## amorphous In-Ga-Zn oxide (In:Ga:Zn = 3:2:1), In atom (bonded to 6 O; 3.08 Å from the defect) at an O vacancy (charge +2; the missing O was bonded to 1 Ga and 3 Zn; nearest metals Zn at 2.4 Å, Zn at 2.5 Å, Zn at 2.6 Å, Ga at 2.7 Å and In at 3.1 Å)
DFT-r2SCAN results
remark: not checked against measurements; a learned potential made the glass; without the cell's charged background, about 0.2 eV higher per unit of positive charge; with the core hole its sign may differ
ΔEB(In 1s, initial state) with respect to the pristine-film In average: 0.13 eV
initial-state contribution to the In 1s binding energy shift, referenced to the same atom with no defect present: 0.11 eV

## amorphous In2O3, In atom (bonded to 5 O; to 6 O without the defect; 2.33 Å from the defect) at an O vacancy (charge 0; the missing O was bonded to 3 In; nearest metals In at 1.9 Å, In at 2.0 Å, In at 2.3 Å, In at 2.5 Å and In at 3.4 Å)
DFT-r2SCAN results
remark: not checked against measurements; a learned potential made the glass; it may ionize in a larger cell; includes a lasting rearrangement of the glass; with the core hole its sign may differ
ΔEB(In 1s, initial state) with respect to the pristine-film In average: 0.04 eV
initial-state contribution to the In 1s binding energy shift, referenced to the same atom with no defect present: 0.35 eV

## a-In-Ga-O (cation ratio In:Ga = 2:1), In atom (bonded to 5 O; 3.04 Å from the defect) at interstitial H (charge -1; as a hydroxyl; nearest metals Ga at 2.4 Å, In at 2.6 Å, Ga at 2.8 Å, In at 3.0 Å and In at 3.1 Å)
DFT-r2SCAN results
remark: not checked against measurements; a learned potential made the glass; metals trap two of the electrons, and in HSE06 such forms are almost never as stable as charge +1; without the cell's charged background, about 0.2 eV higher per unit of positive charge; with the core hole its sign may differ
ΔEB(In 1s, initial state) with respect to the pristine-film In average: 0.11 eV
initial-state contribution to the In 1s binding energy shift, referenced to the same atom with no defect present: 0.02 eV

## a-In-Zn-O (cation ratio In:Zn = 2:1), In atom (bonded to 6 O; 3.62 Å from the defect) at interstitial H (charge -1; as H on metal; nearest metals In at 1.8 Å, In at 2.0 Å, Zn at 2.9 Å, Zn at 3.1 Å and In at 3.4 Å)
DFT-r2SCAN results
remark: not checked against measurements; a learned potential made the glass; usually not the lowest form at this charge; without the cell's charged background, about 0.2 eV higher per unit of positive charge; with the core hole its sign may differ
ΔEB(In 1s, initial state) with respect to the pristine-film In average: -0.71 eV
initial-state contribution to the In 1s binding energy shift, referenced to the same atom with no defect present: -0.01 eV

## amorphous In-Ga-Zn-O (In:Ga:Zn = 3:1:1), In atom (bonded to 5 O; 2.61 Å from the defect) at an O vacancy holding two H (charge +2; as one H on metal and a hydroxyl; the missing O was bonded to 3 In and 1 Zn; nearest metals In at 2.1 Å, In at 2.2 Å, Zn at 2.7 Å, In at 2.7 Å and Zn at 2.9 Å)
DFT-r2SCAN results
remark: not checked against measurements; a learned potential made the glass; without the cell's charged background, about 0.2 eV higher per unit of positive charge; with the core hole its sign may differ
ΔEB(In 1s, initial state) with respect to the pristine-film In average: 0.32 eV
initial-state contribution to the In 1s binding energy shift, referenced to the same atom with no defect present: 0.01 eV

## amorphous In-Ga-Zn-O (In:Ga:Zn = 1:2:1), In atom (bonded to 6 O; 3.28 Å from the defect) at an O vacancy with one H 3.9 Å away (charge -1; as H on metal; the missing O was bonded to 1 In, 2 Ga and 1 Zn; the metals nearest to the vacant site are Ga at 1.8 Å, In at 2.0 Å, In at 2.2 Å, Zn at 2.5 Å and In at 3.2 Å)
DFT-r2SCAN results
remark: not checked against measurements; a learned potential made the glass; the structure isn't a minimum in HSE06; metals trap two of the electrons, and in HSE06 such forms are almost never as stable as charge +1; without the cell's charged background, about 0.2 eV higher per unit of positive charge; with the core hole its sign may differ
ΔEB(In 1s, initial state) with respect to the pristine-film In average: -0.27 eV
initial-state contribution to the In 1s binding energy shift, referenced to the same atom with no defect present: -0.10 eV

## amorphous In-Ga oxide (In:Ga = 3:1), In atom (bonded to 5 O; to 6 O without the defect; 2.29 Å from the defect) at an O vacancy (charge +2; the missing O was bonded to 3 In; nearest metals In at 2.2 Å, In at 2.3 Å, In at 2.4 Å, Ga at 3.6 Å and Ga at 3.8 Å)
DFT-r2SCAN results
remark: not checked against measurements; a learned potential made the glass; includes a lasting rearrangement of the glass; without the cell's charged background, about 0.2 eV higher per unit of positive charge; with the core hole its sign may differ
ΔEB(In 1s, initial state) with respect to the pristine-film In average: 0.78 eV
initial-state contribution to the In 1s binding energy shift, referenced to the same atom with no defect present: 0.44 eV

## amorphous In-Zn oxide (In:Zn = 5:1), In atom (bonded to 5 O; 3.90 Å from the defect) at an O vacancy (charge +2; the missing O was bonded to 2 In and 1 Zn; nearest metals Zn at 2.1 Å, In at 2.5 Å, In at 2.5 Å, Zn at 2.6 Å and In at 3.4 Å)
DFT-r2SCAN results
remark: not checked against measurements; a learned potential made the glass; without the cell's charged background, about 0.2 eV higher per unit of positive charge; with the core hole its sign may differ
ΔEB(In 1s, initial state) with respect to the pristine-film In average: -0.01 eV
initial-state contribution to the In 1s binding energy shift, referenced to the same atom with no defect present: 0.11 eV

## a-InGaZnO4 at a low density of 5.24 g/cm³, In atom (bonded to 5 O; 3.49 Å from the defect) at an O vacancy with one H 2.5 Å away (charge -1; as H on metal; the missing O was bonded to 1 In and 2 Zn; the metals nearest to the vacant site are Zn at 1.2 Å, In at 1.9 Å, Zn at 2.8 Å, Ga at 3.1 Å and Ga at 3.4 Å)
DFT-r2SCAN results
remark: not checked against measurements; a learned potential made the glass; metals trap two of the electrons, and in HSE06 such forms are almost never as stable as charge +1; without the cell's charged background, about 0.2 eV higher per unit of positive charge; with the core hole its sign may differ
ΔEB(In 1s, initial state) with respect to the pristine-film In average: 0.30 eV
initial-state contribution to the In 1s binding energy shift, referenced to the same atom with no defect present: -0.20 eV

## a-In-Ga-O (cation ratio In:Ga = 1:1), In atom (bonded to 4 O; to 5 O without the defect; 3.87 Å from the defect) at an O vacancy (charge +2; the missing O was bonded to 1 In and 2 Ga; nearest metals Ga at 2.1 Å, In at 2.3 Å, Ga at 2.4 Å, Ga at 3.0 Å and In at 3.5 Å)
DFT-r2SCAN results
remark: not checked against measurements; a learned potential made the glass; without the cell's charged background, about 0.2 eV higher per unit of positive charge; with the core hole its sign may differ
ΔEB(In 1s, initial state) with respect to the pristine-film In average: 0.23 eV
initial-state contribution to the In 1s binding energy shift, referenced to the same atom with no defect present: 0.07 eV

## amorphous In-Ga oxide (In:Ga = 1:2), In atom (bonded to 6 O; 3.79 Å from the defect) at interstitial H (charge -1; as H on metal; nearest metals In at 1.9 Å, In at 2.0 Å, Ga at 3.2 Å, Ga at 3.2 Å and In at 3.5 Å)
DFT-r2SCAN results
remark: not checked against measurements; a learned potential made the glass; usually not the lowest form at this charge; includes a lasting rearrangement of the glass; without the cell's charged background, about 0.2 eV higher per unit of positive charge; with the core hole its sign may differ
ΔEB(In 1s, initial state) with respect to the pristine-film In average: 0.21 eV
initial-state contribution to the In 1s binding energy shift, referenced to the same atom with no defect present: 0.17 eV

## amorphous In-Ga-Zn-O (In:Ga:Zn = 3:1:2), In atom (bonded to 6 O; 3.84 Å from the defect) at an O vacancy with one H 4.0 Å away (charge -1; as H on metal; the missing O was bonded to 2 In and 2 Zn; the metals nearest to the vacant site are In at 1.3 Å, In at 1.7 Å, In at 2.8 Å, Zn at 3.8 Å and Ga at 3.8 Å)
DFT-r2SCAN results
remark: not checked against measurements; a learned potential made the glass; metals trap two of the electrons, and in HSE06 such forms are almost never as stable as charge +1; without the cell's charged background, about 0.2 eV higher per unit of positive charge; with the core hole its sign may differ
ΔEB(In 1s, initial state) with respect to the pristine-film In average: -0.03 eV
initial-state contribution to the In 1s binding energy shift, referenced to the same atom with no defect present: 0.09 eV

## amorphous In-Ga-Zn oxide (In:Ga:Zn = 2:1:3), In atom (bonded to 5 O; to 6 O without the defect; 2.04 Å from the defect) at an O vacancy (charge 0; the missing O was bonded to 1 In, 1 Ga and 2 Zn; nearest metals Zn at 1.6 Å, Zn at 1.6 Å, In at 2.0 Å, Ga at 2.3 Å and Zn at 3.3 Å)
DFT-r2SCAN results
remark: not checked against measurements; a learned potential made the glass; with the core hole its sign may differ
ΔEB(In 1s, initial state) with respect to the pristine-film In average: -0.24 eV
initial-state contribution to the In 1s binding energy shift, referenced to the same atom with no defect present: 0.51 eV

## amorphous In-Ga-Zn-O (In:Ga:Zn = 10:1:1), In atom (bonded to 5 O; 3.22 Å from the defect) at an O vacancy (charge 0; the missing O was bonded to 2 In and 1 Ga; nearest metals Ga at 1.5 Å, In at 1.6 Å, In at 2.3 Å, In at 3.2 Å and In at 3.5 Å)
DFT-r2SCAN results
remark: not checked against measurements; a learned potential made the glass; with the core hole its sign may differ
ΔEB(In 1s, initial state) with respect to the pristine-film In average: 0.21 eV
initial-state contribution to the In 1s binding energy shift, referenced to the same atom with no defect present: -0.03 eV

## a-In-Zn-O (cation ratio In:Zn = 1:3), In atom (with a share of the trapped electrons; neighbours O at 2.03, 2.17 and 2.18 Å; nearest metal Zn at 2.51 Å; 3.35 Å from the defect) at interstitial H (charge -1; as a hydroxyl; nearest metals Zn at 2.5 Å, Zn at 2.6 Å, Zn at 2.7 Å, Zn at 2.7 Å and In at 2.9 Å)
DFT-r2SCAN results
remark: not checked against measurements; a learned potential made the glass; it may ionize in a larger cell; metals trap two of the electrons, and in HSE06 such forms are almost never as stable as charge +1; includes a lasting rearrangement of the glass; without the cell's charged background, about 0.2 eV higher per unit of positive charge; with the core hole its sign may differ
ΔEB(In 1s, initial state) with respect to the pristine-film In average: 0.08 eV
initial-state contribution to the In 1s binding energy shift, referenced to the same atom with no defect present: -0.17 eV

## amorphous In-Ga-Zn oxide (In:Ga:Zn = 2:3:1), In atom (bonded to 5 O; 3.97 Å from the defect) at interstitial H (charge +1; as a hydroxyl; nearest metals Ga at 2.4 Å, Ga at 2.5 Å, Ga at 2.6 Å, In at 2.8 Å and Zn at 2.8 Å)
DFT-r2SCAN results
remark: not checked against measurements; a learned potential made the glass; without the cell's charged background, about 0.2 eV higher per unit of positive charge; with the core hole its sign may differ
ΔEB(In 1s, initial state) with respect to the pristine-film In average: -0.08 eV
initial-state contribution to the In 1s binding energy shift, referenced to the same atom with no defect present: -0.04 eV

## amorphous In-Ga-Zn-O (In:Ga:Zn = 4:2:3), In atom (bonded to 5 O; to 6 O without the defect; 2.58 Å from the defect) at an O vacancy (charge +2; the missing O was bonded to 4 In; nearest metals In at 2.3 Å, In at 2.5 Å, In at 2.6 Å, Zn at 3.2 Å and In at 3.4 Å)
DFT-r2SCAN results
remark: not checked against measurements; a learned potential made the glass; without the cell's charged background, about 0.2 eV higher per unit of positive charge; with the core hole its sign may differ
ΔEB(In 1s, initial state) with respect to the pristine-film In average: -0.35 eV
initial-state contribution to the In 1s binding energy shift, referenced to the same atom with no defect present: 0.29 eV

## a-In-Zn-O (cation ratio In:Zn = 1:1), In atom (bonded to 6 O; 3.75 Å from the defect) at an O vacancy holding one H (charge +1; as H on metal; the missing O was bonded to 2 In and 2 Zn; nearest metals Zn at 1.9 Å, In at 2.1 Å, Zn at 2.6 Å, In at 3.0 Å and In at 3.6 Å)
DFT-r2SCAN results
remark: not checked against measurements; a learned potential made the glass; without the cell's charged background, about 0.2 eV higher per unit of positive charge; with the core hole its sign may differ
ΔEB(In 1s, initial state) with respect to the pristine-film In average: 0.27 eV
initial-state contribution to the In 1s binding energy shift, referenced to the same atom with no defect present: 0.04 eV